Calculated properties

Q: What does r2SCAN+rVV10 give for C13H16ClNOS (P-1)?
A: The average Bader charge of C is 0.08 e, the average Bader charge of H is 0.11 e, the average Bader charge of O is -1.19 e, the average Bader charge of N is -1.32 e, the average Bader charge of S is 0.57 e and the average Bader charge of Cl is -0.76 e.

Q: What does r2SCAN+U give for K2Co(HPO3)2·2H2O (C2/m)?
A: The average Bader charge of K is 0.88 e, the average Bader charge of Co is 1.48 e, the average Bader charge of H is 0.21 e, the average Bader charge of P is 3.67 e and the average Bader charge of O is -1.48 e.

Task: estimate the r2SCAN meta-GGA result for aluminum fluoride (Cmmm).
Answer: average Bader charge of Al 2.65 e and average Bader charge of F -0.88 e

Task: estimate the r2SCAN meta-GGA result for Ba12Pd6Ag (Im-3).
Answer: average Bader charge of Ba 0.92 e, average Bader charge of Pd -1.46 e and average Bader charge of Ag -1.48 e